Computed values

| Formula | Space group | Case | Theory | Change in volume [%] |
|---|---|---|---|---|
| Ba2CoAgC | P4/mmm | at 3 GPa | r²SCAN | -5.092 |
| Sn2PtSSe5 | #156 | at 2 GPa | r²SCAN+rVV10 | -5.402 |
| La3LuO6 | P3m1 | at 5 GPa | HSE06 | -3.693 |
| YTi2N3 | I4/mmm | at 3 GPa | r²SCAN | -1.324 |
| Sc2CoAg | P4/mmm | at 1.5 GPa | r²SCAN | -1.576 |
| ordered Ga0.5Al0.5N | #129 | at 5 GPa | r²SCAN | -1.830 |
| Mg6SO3Se2 | #1 | at 3 GPa | r²SCAN | -10.95 |
| TiNbWAl | #99 | at 5 GPa | r²SCAN | -2.787 |
| In2Ga2AsP3 | R3m | at 2 GPa | r²SCAN | -2.812 |
| PtRhB2 | #119 | at 3 GPa | r²SCAN | -1.601 |
| Ga3PSb2 | #156 | at 0.5 GPa | r²SCAN | -0.808 |
| ordered Sc0.75Ga0.25N | #139 | at 7.5 GPa | r²SCAN | -3.266 |
| Zr2SSeTe2 | P3m1 | at 0.5 GPa | r²SCAN+D3(BJ) | -1.708 |
| ordered In0.5Ga0.5P | #156 | at 0.5 GPa | r²SCAN | -0.649 |
| tellurobismuthite (dibismuth tritelluride) | - | at 4.5 GPa | r²SCAN+D3(BJ) | -9.859 |
| ordered PtSe1.5Te0.5 | #156 | at 2 GPa | r²SCAN+D3(BJ) | -4.346 |
| ordered Cd0.6Mg0.4Se0.2Te0.8 | #119 | at 1 GPa | r²SCAN | -2.294 |
| ordered Mg0.5Zn0.5Se | #156 | at 4.5 GPa | r²SCAN | -6.658 |
| WPt5 | #189 | at 4.5 GPa | r²SCAN | -1.468 |
| In2AlN3 | #164 | at 9 GPa | r²SCAN | -3.858 |
| PdAuIn2 | #123 | at 15 GPa | r²SCAN | -9.910 |
| lanthanum lutetium oxide | #156 | at 3 GPa | PBEsol | -2.168 |
| KMgBi | #129 | at 8 GPa | r²SCAN | -19.31 |
| HfTe | #187 | at 4 GPa | r²SCAN | -3.492 |